When a homonuclear pair of neutral thallium atoms in isolation (lowest-lying state found, measured from the free-atom dissociation limit) is calculated with scalar-relativistic LDA (remark: not checked against measurements; lacks spin-orbit coupling, which matters here), the V(r = 2 Å) is 3.943 eV, the V(r = 2.2 Å) is 0.494 eV, the V(r = 2.4 Å) is -0.925 eV and the V(r = 2.6 Å) is -1.431 eV.
We ran ωB97M-V//ωB97X-D3(BJ) on the gas-phase DEA channel ZrCl3(OCH2CF3) + e⁻ → ZrCl3 + OCH2CF3⁻ (remark: not checked against measurements) and found that its thermochemical threshold Eth(0 K) is 2.50 eV.
We ran DFT-r2SCAN on an O atom (of a hydroxyl; neighbours Ga at 1.84 Å (which has 4 O), In at 2.17 Å (6 O); H at 0.997 Å; 1.0 Å from the defect) at interstitial H (charge +1; as a hydroxyl; nearest metals Zn at 2.4 Å, Ga at 2.4 Å, In at 2.7 Å, Zn at 3.1 Å and In at 3.1 Å) in amorphous In-Ga-Zn oxide (In:Ga:Zn = 1:3:2) (remark: not checked against measurements; a learned potential made the glass; without the cell's charged background, about 0.2 eV higher per unit of positive charge; with the core hole its sign may differ) and found that its O 1s binding energy shift in the initial-state approximation, relative to the O mean in the pristine film is 0.55 eV and its O 1s binding energy shift without final-state effects, relative to the same atom in the absence of the defect is 0.81 eV.
When Ir on W's site in amorphous Ni55W45 (mean over sites) is calculated with DFT-r2SCAN (remark: not checked against measurements; a learned potential made the glass; only 1 site gave a value; sites were chosen for an easy hop of the host's atom), the Eb(solute–V_W), neighbouring pair, positive for attraction is 0.08 eV and the activation barrier for a jump into an adjacent vacant W site is 0.71 eV.
When the reaction CH3C(CH2)NH2* → CH3C(CH2)NH* + H* on Si-terminated NiSi2(111) is calculated with r²SCAN+rVV10//rev-vdW-DF2 (remark: the same calculation in rev-vdW-DF2 missed its lab check), the intrinsic activation energy of the surface step, from the adsorbed reactant is 0.61 eV and the transition-state energy relative to the gas-phase reactant is -0.72 eV.
We ran PBE0-D3(BJ)//ωB97X-D3(BJ) on the gas-phase dissociation ZrEtCl3 → ZrCl3 + C2H5 (remark: not checked against measurements) and found that its ΔE_diss(0 K) is 2.75 eV.
When the NH3-promoted aqueous-phase hydrolysis of the Si-O linkage in the Si(OH)F2-OSiH3 cluster representing SiO2 (associative pathway, 3 additional explicit waters, etchant concentration 1 mol/L) is calculated with ωB97M-V/C-PCM//B3LYP-D4 (remark: this method missed its lab check; the change with temperature is unreliable), the log10 of the reaction rate per bond in 1/s from the Eyring equation at 80 °C with 1 M etchant is 4.1.
When an O atom (bonded to 2 In and 2 Ga at 1.95 to 2.28 Å) in indium gallium oxide (amorphous, 1 In per 2 Ga) (quenched structure 2, no defects) is calculated with HSE06 on r²SCAN geometries (remark: such values missed their lab check; a learned potential made the glass), the ¹⁷O C_Q is -1.55 MHz.
When the reaction N-AlMe(OiPr)* + N → N-Al(OiPr)(CH2)* + NH (hydrogen abstraction by a radical; following N-H* + AlMe2(OiPr) → N-AlMe(OiPr)* + CH4; the grafted Al is bonded to one N and one NH2 of the surface) on AlN (10-10) facet with one Al–NH2 bond per top Al and one N–H bond per top N (lateral cell size 0.93 nm²) is calculated with transition-state theory on r²SCAN+rVV10 (remark: not checked against measurements; the products lie above the transition state), the log10 of the first-order rate constant in s⁻¹ for barrier crossing from the adsorbed state at 300 °C is 7.3.
We ran dielectric-dependent range-separated hybrid r²SCAN on Hf-site Nb in free-standing 1T-HfSe2 single layer (remark: such values missed their lab check) and found that its (0/+) thermodynamic transition level above the valence band edge is 0.74 eV, its donor ionization energy (0/+) is 1.31 eV, its position of the +1/0 defect transition level relative to E_vac is -5.75 eV, its acceptor ionization energy (−/0) is 1.28 eV, its (−/0) thermodynamic transition level below the conduction band edge is 0.78 eV and its position of the 0/-1 defect transition level relative to E_vac is -5.21 eV.
When substitutional Cr on the Mo site next to Te vacancy in freestanding 2H-MoTe2 monolayer is calculated with r²SCAN+rVV10 (remark: such values missed their lab check), the (0/+) thermodynamic transition level above the valence band edge is 0.12 eV, the donor ionization energy (0/+) is 1.06 eV, the position of the +1/0 defect transition level relative to E_vac is -4.96 eV, the acceptor ionization energy (−/0) is 0.83 eV, the (−/0) thermodynamic transition level below the conduction band edge is 0.34 eV and the position of the 0/-1 defect transition level relative to E_vac is -4.24 eV.
When a 2-atom Pd cluster on bare TiN(111), ending in Ti (lowest form found, unreacted with the surface) is calculated with DFT-PBEsol (remark: the same calculation in r2SCAN+rVV10 missed its lab check; includes a change of the slab's own moment; the slab's magnetism may be an artefact), the ΔE per atom relative to bulk metal is -0.67 eV and the per-atom atomisation energy of the adsorbed cluster into gas-phase atoms, leaving the clean slab is 5.12 eV.
When interstitial Nb in amorphous Ta4N5 (relaxed from the largest voids, site-averaged) is calculated with DFT-r2SCAN (remark: a learned potential made the glass), the Nb Bader charge in the transition state for the lowest-barrier migration hop is 1.45 e, the V_Bader(Nb) at the lowest-barrier saddle point is 14.2 Å3, the m_Nb at the transition state (TS) of the lowest-barrier hop is 0.0 Bohr magnetons and the nearest-neighbor distance of Nb at the saddle point of the lowest-barrier hop is 2.02 Å.
When the reaction of adsorbed cyclo[CH(O)CHCHCHCHCH] with adsorbed O to adsorbed cyclo[CCHCH(O)CHCHCH] and OH on Ir(211) is calculated with harmonic transition-state theory on RPBE//rev-vdW-DF2, the log10 of the forward rate constant in s⁻¹ at 200 °C, per site at unit coverages is -5.2, the log10 of the forward rate constant in s⁻¹ at 300 °C, per site at unit coverages is -2.1, the log10 of the forward rate constant in s⁻¹ at 400 °C, per site at unit coverages is 0.1 and the log10(k_rev/s⁻¹) at 300 °C, per site at unit coverages is 3.2.
We ran r²SCAN+rVV10//rev-vdW-DF2 on CHNH_ad → CNH_ad + H_ad on δ-Ni2Si (100) (Ni-terminated, axes b < a < c) (remark: not checked against measurements) and found that its energy of reaction with all species adsorbed separately is 0.26 eV.
We ran r²SCAN on HSE06 geometries on Al on Hf's site in HfZrO4 (Pc) (polar orthorhombic phase, Hf and Zr in alternate (001) planes, charge 0, spin 1/2, about C1 symmetry, nucleus: Al with 6 O at 1.90 to 2.00 Å, part of the defect, 1.97 Å from the atom with the most spin) (remark: a lower, rearranged state exists; the isotropic part lacks core polarization) and found that its isotropic ²⁷Al HFCC is -24.1 MHz and its axial part b of the aluminum-27 hyperfine interaction (A∥ = A_iso + 2b) is 0.74 MHz.
When the reaction N-H* + MoO2Cl2 → N-MoO2Cl* + HCl at a full inhibitor layer of pivalic acid (bound by tBuCOOH + NH2* → C5H9O2* + NH3; 3.4 per nm²), less one molecule per cell, on a-Si3N4 with 4.3 NH2/nm² and 4.3 NH/nm² (1.16 nm² periodic slab, gas held at 10 Pa) is calculated with transition-state theory on r²SCAN+rVV10 (remark: not checked against measurements; its edge-sharing tetrahedra may be unusually reactive; one patch of a glass that a learned potential made; the slab has a lower form; with estimated vibrations), the log10(r_net / s⁻¹) per site at 250 °C, competing reactions neglected is -5.2, the log10(r_net / s⁻¹) per site at 400 °C, competing reactions neglected is -4.5 and the log10(r_net / s⁻¹) per site at 550 °C, competing reactions neglected is -4.0.
When Cu on C's site in 3C-SiC (F-43m) (charge +3, Cu relaxed off the site, like an interstitial beside a vacancy, no free-carrier scattering, 1e20 defects/cm³) is calculated with HSE06 (partly with r²SCAN force constants) + T-matrix and Boltzmann transport (remark: the same calculation in r2SCAN missed its lab check on dopants that give free carriers; the defect's scattering is probably a little low; may not be converged in the phonon mesh; from a small supercell, whose images affect the defect strongly), the κL (300 K, defect IFC perturbation only) is 214 W/m·K.
We ran DFT-PBEsol on wurtzite Al0.67Sc0.33N containing 16.7 at.% gallium relative to total cations (no applied stress, one SQS realization with cell contents Al24Sc16Ga8N48) and found that its longitudinal acoustic velocity along c (open circuit) is 7.98 km/s.
When an In atom (neighbours O at 2.10, 2.16, 2.18, 2.21 and 2.48 Å; nearest metal Zn at 3.11 Å; 5.29 Å from the defect) at an O vacancy holding one H (charge 0; as H on metal; the missing O was bonded to 2 In, 1 Ga and 1 Zn; nearest metals Zn at 2.0 Å, In at 2.3 Å, In at 2.3 Å, Ga at 2.3 Å and Ga at 3.3 Å) in amorphous In-Ga-Zn oxide (In:Ga:Zn = 4:1:1) is calculated with DFT-r2SCAN (remark: not checked against measurements; a learned potential made the glass; it may ionize in a larger cell; this method's Ga and In couplings were 30 to 70% too small in two measured radicals; the isotropic part lacks core polarization; this form is never the stable one in HSE06), the isotropic part of the ¹¹⁵In hyperfine tensor is 1016 MHz, the ¹¹⁵In hyperfine coupling tensor principal component (smallest in magnitude) is 984 MHz, the ¹¹⁵In hyperfine interaction along the principal axis of second-strongest coupling is 987 MHz and the principal hyperfine parameter Aii of ¹¹⁵In (largest in magnitude) is 1076 MHz.
We ran HSE06-D3(BJ)//r²SCAN+rVV10 on the etch step *Ga + *OH + HI(g) → *Ga-I + H2O(g) (HI turning OH into H2O) on GaAs(110), with one OH on each top Ga and one H on each top As (A = 1.35 nm² per surface cell) (remark: not checked against measurements; a higher saddle may lie on the way; the saddle covers only a later part of the step; the saddle covers only part of the step; the surface is metastable, as it has a lower form) and found that its reverse barrier height referenced to the adsorbed products is 0.65 eV.
When the band of the symmetric Mo-O stretch of O bonded to Mo (one mode per cell) at the reacting site after the step C-H* + MoO2Cl2 → C-MoO2Cl* + HCl on H-passivated diamond(111) with a single H on each top-layer C (A_cell = 0.9 nm²) is calculated with rev-vdW-DF2 (remark: the product may have lower forms), the harm. freq. is 984 cm⁻¹.
We ran HSE06 on r²SCAN geometries on an O atom (bonded to 1 In, 1 Ga and 2 Zn; 3.02 Å from the defect) at interstitial H (charge +1; as a hydroxyl; nearest metals Zn at 2.5 Å, Zn at 2.5 Å, In at 2.7 Å, Ga at 3.0 Å and Ga at 3.0 Å) in amorphous InGaZnO4 cooled from the melt at 270 K/ps (remark: such values missed their lab check; a learned potential made the glass) and found that its ¹⁷O C_Q is 2.71 MHz.
When wurtzite AlN with Ca on 4.17% of the cation sites and O on 4.17% of the anion sites (stress-free, one quasi-random Al46Ca2N46O2 cell) is calculated with DFT-HSE06, the low-frequency dielectric constant for E ⊥ c, clamped cell is 7.84 and the static relative permittivity εr along c at constant strain is 9.51.
We ran r²SCAN+rVV10 on the reaction O-H* + Sn(NMe2)4 → O-Sn(NMe2)3* + HNMe2 (first ligand exchange) on hydroxylated wurtzite ZnO(0001) (5.6 bridging OH nm⁻²) (lateral cell area of 1.08 nm²) (remark: the polar slab has an unscreened field) and found that its zero-point energy correction to the activation energy from the adsorbed state is -0.11 eV, its ΔZPE of the transition state relative to the separated reactants is -0.05 eV, its zero-point vibrational energy (ZPVE) correction to the adsorption energy of the reactant before it reacts is 0.06 eV and its ZPE(separated products) − ZPE(separated reactants) is 0.10 eV.
When the reaction Al(acac)Cl* → AlCl* + acac* on Al-terminated RuAl(100) (acac: acetylacetonate) is calculated with rev-vdW-DF2, the aluminum-oxygen distance in the activated complex (bond being broken) is 3.17 Å, the magnitude of the TS imaginary frequency with the slab atoms held fixed is 51 cm⁻¹, the net Bader charge of the adsorbate at the transition state is -1.61 e and the ZPE(TS) − ZPE(reactant state) is -0.05 eV.
We ran ωB97M-V without VV10//ωB97X-D3(BJ) on gaseous Ir(CO)2 (name: dicarbonyliridium) (remark: not checked against measurements) and found that its α_iso (static, electronic) is 11.4 Å3.
We ran r²SCAN+rVV10 on one H2 molecule in porous organosilicate glass (SiCOH) with a CH3:Si ratio of 2:3 (Si27C18O45H54 model) (at one supercell's bottleneck, with a closest H–H contact of 2.73 Å and its centre 2.85 Å from the nearest atom of the empty host) (remark: not checked against measurements; the glass is a bond-switching model; the gas only turns or shifts at the saddle; a lower path may be missing; the top is approximate, as no saddle converged) and found that its activation energy for permeation, from the gas phase to the top of the easiest path through the glass is -0.04 eV, its diffusion activation energy ED (maximum along the most favourable pathway through the glass, measured from the most stable site) is 0.06 eV and its ZPE correction to the permeation barrier is 0.03 eV.
When gaseous MoCl5(NHMe) (name: pentachloro(methylamido)molybdenum) is calculated with ωB97M-V without VV10//ωB97X-D3(BJ) (remark: not checked against measurements), the α_iso (static, electronic) is 23.3 Å3.
When an In atom (bonded to 6 O; 3.82 Å from the defect) at interstitial H (charge +1; as a hydroxyl; nearest metals Zn at 2.2 Å, In at 2.5 Å, In at 2.6 Å, In at 2.7 Å and In at 2.9 Å) in non-crystalline In–Ga–Zn oxide with [In]:[Ga]:[Zn] = 10:1:1 is calculated with DFT-r2SCAN (remark: such values missed their lab check, which had only other elements; a learned potential made the glass), the nuclear quadrupole interaction constant C_Q(¹¹⁵In) is -236 MHz and the asymmetry parameter of the nuclear quadrupole interaction is 0.60.
When the reaction benzotriazole → C6H5N3* (with its ring open) on bare W(110) (1.13 nm² cell) is calculated with r²SCAN+rVV10 (remark: this method missed its lab check on barriers), the activation barrier relative to the adsorbed state is 0.13 eV and the TS energy relative to separated reactants is -4.16 eV.
When gaseous IrCp(C2Me2)(CO) (name: (2-butyne)(carbonyl)(cyclopentadienyl)iridium) is calculated with ωB97M-V//ωB97X-D3(BJ) (remark: not checked against measurements), the vertical ionisation energy (VIE) is 7.36 eV, the adiabatic ionisation potential (AIP) is 6.78 eV, the adiabatic electron affinity including structural rearrangement of the anion is 0.12 eV and the VDE of the anion after isomerisation is 2.20 eV.